Calculated properties

[rev-vdW-DF2] Ge2SiC (space group P-6m2), at 2 GPa: crystal density = 4.861 g/cm^3, average distance from each atom to its closest neighbor = 2.289 angstrom, minimum first-shell distance around Si = 2.326 angstrom, maximum first-shell Si–neighbour separation r_max = 2.326 angstrom, relative change in volume ΔV/V_0 = -28.38 %
[PBEsol] Ti5Mo2C3N4 (space group Cm): mean atomic volume = 9.6 Å^3/atom